First-principles data

caesium chromium tribromide (#15); r2SCAN+U+rVV10; 5p orbital population per Cs atom (occupied states): 6.0; Cs 5p-band center vs. VBM (occupied states): -8.26 eV; 3d orbital population per Cr atom (occupied states): 4.7; Cr 3d-band center vs. VBM (occupied states): -2.06 eV; 4p orbital population per Br atom (occupied states): 5.6; Br 4p-band center vs. VBM (occupied states): -3.14 eV
C$_{13}$H$_{16}$O$_4$ (#4); r2SCAN+rVV10; electron effective mass: 10.00 m0
Cl$_8$Cu$_2$NaTh (#2); r2SCAN+rVV10; cell volume per atom: 25.6 Å3/atom
Ge$_3$La$_2$Rh$_4$Zn (#115); r2SCAN meta-GGA; formation energy per atom: -0.90 eV/atom
Mg3CoPt12 (P4/mmm); r2SCAN meta-GGA; DOS at E$_F$ with SOC: 0.85 per eV per atom; E$_{coh}$ (SOC): 4.95 eV/atom
TlSbH2F8 (C2/m); r2SCAN+rVV10; calculated E$_g$^dir: 5.19 eV; calculated E$_g$^SOC: 4.71 eV
Cu2CoBr4 (I-42m); r2SCAN+U+rVV10 shifted to the HSE06 gap; n$_∞$: 2.06; high-frequency dielectric constant ε$_∞$: 4.25; refractive index at 589 nm: 2.18; birefringence Δn at long wavelengths: 0.038; birefringence (λ = 589 nm): 0.077; ν$_d$: 7.8
AuIn$_3$Mg$_4$ (#123); r2SCAN meta-GGA; Au 5d partial density of states at the Fermi level per eV per Au atom: 0.047; In 5s partial density of states at the Fermi level per eV per In atom: 0.12; In 5p partial density of states at the Fermi level per eV per In atom: 0.44